1. amorphous SiO2 with 4.1 OH per 100 Å² of surface, reaction O-H* + Ru(tmm)(CO)3 → O-Ru(CO)3(tmm·H)* (Ru(tmm)(CO)3 = tricarbonyl(trimethylenemethane)ruthenium) at a full inhibitor layer of trimethoxy(propyl)silane (bound by Si(nPr)(OMe)3 + H* → SiC5H13O2* + CH4O; 2.8 per nm²), 1.45 nm² cell: rev-vdW-DF2//r²SCAN+rVV10 (remark: not checked against measurements; from a constrained structure, not a true saddle; one patch of a glass that a learned potential made; the slab has a lower form; the true top may be higher) apparent activation energy relative to the separated reactants 1.91 eV, activation barrier from the adsorbed state 2.31 eV, transition-state destabilization by the inhibitor (positive if raised), inhibited minus uninhibited surface at their respective best sites 1.68 eV